DFT results

We ran r2SCAN+rVV10 on a free-standing (-111) film of 6 cation layers cut from monoclinic (P21/c) HfO2 (bare, doped with 2 Lu for Hf and 1 O vacancy per 44 Å² cell, dopants in the second cation layer) (remark: this method missed its lab check) and found that its segregation energy from the film's middle (negative if favorable) is -0.201 eV per Lu.